{"formula": "Au₆AgSn₅", "sg": "Pm, No. 6", "case": "point defect Mg_{Ag}, substituted fraction x = 1/4", "xc": "SOGGA", "remark": "doubtful: it includes the strain energy of another functional's geometry", "substitutional energy [eV]": -1.26}
{"formula": "CsCl-type IrAl", "case": "bismuth dopant on an aluminum site, 1 in 16", "xc": "GGA-PBEsol", "substitutional energy [eV]": 5.93}
{"formula": "HfZrZn₄", "sg": "F-43m, No. 216", "case": "point defect Ti_{Hf}, substituted fraction x = 1/4", "xc": "r2SCAN+rVV10", "substitutional energy [eV]": -1.02}
{"formula": "K₂PdNiH₆", "sg": "P-3m1, No. 164", "case": "point defect Al_{Ni}, substituted fraction x = 1/6", "xc": "r2SCAN+rVV10", "remark": "doubtful: it includes the strain energy of another functional's geometry", "substitutional energy [eV]": 0.45}